Task: estimate the DFT-r2SCAN result for BaB₂TeO₆ in #148.
Answer: hole effective mass in the ab plane 3.1 mₑ and m_h* along c 3.5 mₑ

Task: estimate the DFT-r2SCAN result for Zr2GaAl5 in Pbam.
Answer: real part ε_1 of the complex permittivity for 633 nm light -0.48 and optical dielectric constant (imaginary part, 633 nm) 12

Task: estimate the DFT-r2SCAN result for Y₈NSe₃S₄ in #166.
Answer: volume-specific absorption cross-section σ_abs/V of a small sphere in H₂O (400–700 nm) 41 μm²/μm³ and volume-specific absorption cross-section σ_abs/V of a small sphere in H₂O (700–1350 nm) 8.6 μm²/μm³

Task: estimate the DFT-r2SCAN result for MgRhIrSi in #216.
Answer: interband part of Im ε(ω) at a photon energy of 0.5 eV 21, interband part of Im ε(ω) at a photon energy of 0.75 eV 28, interband part of Im ε(ω) at a photon energy of 1 eV 28, interband part of Im ε(ω) at a photon energy of 1.25 eV 24, interband part of Im ε(ω) at a photon energy of 1.5 eV 20 and interband part of Im ε(ω) at a photon energy of 2 eV 15

Q: What does r2SCAN+rVV10 give for Tl2Ac2PaS6 in C2/m?
A: The average electron effective mass is 2.70 mₑ.

Task: estimate the DFT-r2SCAN result for Pt₃AgZn₆ in #11.
Answer: average QTAIM atomic volume of Pt 19.3 Å3, average QTAIM atomic volume of Ag 16.7 Å3 and average QTAIM atomic volume of Zn 11.6 Å3

Task: estimate the DFT-r2SCAN result for VCrC in #43.
Answer: Cr–C nearest-neighbor distance 1.97 angstrom and V–C nearest-neighbor distance 1.98 angstrom

Q: What does DFT-r2SCAN give for Cu2As2O7 in C2/m?
A: The average QTAIM atomic volume of Cu is 10.5 Å3, the average QTAIM atomic volume of As is 7.4 Å3 and the average QTAIM atomic volume of O is 14.3 Å3.

Q: What does DFT-r2SCAN give for YAgHfS4 in Imma?
A: The m_e* along a is 0.34 mₑ, the effective electron mass in the b direction is 0.36 mₑ and the c-axis electron effective mass is 0.82 mₑ.

Task: estimate the DFT-r2SCAN result for AlThSbO6 in P312.
Answer: ΔE(VB1–VB2) 0.13 eV

Q: What does r2SCAN+U give for Mn₅(AsO₄)₃Cl in #176?
A: The Cl quadrupolar coupling constant C_Q (absolute value) is 25.1 MHz and the max. NQR freq. (Cl) is 12.5 MHz.

Q: What does DFT-r2SCAN give for BaPtZn₂Ga in #44?
A: The Bader partial charge averaged over Ba sites is 1.27 e, the Bader partial charge averaged over Pt sites is -1.29 e, the Bader partial charge averaged over Zn sites is -0.03 e and the Bader partial charge averaged over Ga sites is 0.09 e.